- La2Pd4InSn3 (P-4m2): r²SCAN Bader volume averaged over La sites 23.6 Å³, Bader volume averaged over Pd sites 22.8 Å³, Bader volume averaged over In sites 21.0 Å³, Bader volume averaged over Sn sites 22.7 Å³
- ScInSn2 (P4/mmm): r²SCAN Bader volume averaged over Sc sites 13.4 Å³, Bader volume averaged over In sites 24.8 Å³, Bader volume averaged over Sn sites 28.5 Å³
- Ba2CdTe2F2 (P-4m2): r²SCAN+rVV10 Bader volume averaged over Ba sites 25.5 Å³, Bader volume averaged over Cd sites 23.6 Å³, Bader volume averaged over Te sites 45.5 Å³, Bader volume averaged over F sites 15.0 Å³
- CaCo2GeN (Cmcm): r²SCAN Bader volume averaged over Ca sites 11.8 Å³, Bader volume averaged over Co sites 12.7 Å³, Bader volume averaged over Ge sites 17.3 Å³, Bader volume averaged over N sites 13.0 Å³
- TiV2Pt (Ama2): r²SCAN Bader volume averaged over Ti sites 10.1 Å³, Bader volume averaged over V sites 11.7 Å³, Bader volume averaged over Pt sites 24.0 Å³
- Ti4Ir5Cu (P4/mmm): r²SCAN Bader volume averaged over Ti sites 8.7 Å³, Bader volume averaged over Ir sites 20.0 Å³, Bader volume averaged over Cu sites 10.5 Å³
- CuAuSn6 (C2/m): r²SCAN Bader volume averaged over Cu sites 16.8 Å³, Bader volume averaged over Au sites 26.7 Å³, Bader volume averaged over Sn sites 27.8 Å³
- A15 Nb3Os (Pm-3n): r²SCAN Bader volume averaged over Nb sites 14.8 Å³, Bader volume averaged over Os sites 23.8 Å³
- Rb3NaCe3Se8 (R-3m): r²SCAN+rVV10 Bader volume averaged over Rb sites 29.7 Å³, Bader volume averaged over Na sites 9.6 Å³, Bader volume averaged over Ce sites 19.8 Å³, Bader volume averaged over Se sites 40.5 Å³
- BaBiBSe4 (C2/m): r²SCAN+rVV10 Bader volume averaged over Ba sites 27.6 Å³, Bader volume averaged over Bi sites 26.5 Å³, Bader volume averaged over B sites 7.1 Å³, Bader volume averaged over Se sites 33.7 Å³
- PbAcInCl6 (P42nm): r²SCAN+rVV10 Bader volume averaged over Pb sites 24.6 Å³, Bader volume averaged over In sites 30.9 Å³, Bader volume averaged over Ac sites 25.1 Å³, Bader volume averaged over Cl sites 37.0 Å³
- CrB-type NbB (Cmcm): r²SCAN Bader volume averaged over Nb sites 13.0 Å³, Bader volume averaged over B sites 9.8 Å³
- RbBa2OsO6 (P21/c): r²SCAN Bader volume averaged over Rb sites 22.8 Å³, Bader volume averaged over Ba sites 24.7 Å³, Bader volume averaged over Os sites 9.4 Å³, Bader volume averaged over O sites 15.0 Å³
- Ba2BiPdO6 (C2/m): r²SCAN Bader volume averaged over Ba sites 23.2 Å³, Bader volume averaged over Bi sites 13.3 Å³, Bader volume averaged over Pd sites 16.8 Å³, Bader volume averaged over O sites 14.2 Å³
- InP3 (R-3m): r²SCAN Bader volume averaged over In sites 18.9 Å³, Bader volume averaged over P sites 20.9 Å³
- Rb3Ac3ThSe8 (R-3m): r²SCAN+rVV10 Bader volume averaged over Rb sites 29.8 Å³, Bader volume averaged over Ac sites 26.4 Å³, Bader volume averaged over Th sites 22.4 Å³, Bader volume averaged over Se sites 43.1 Å³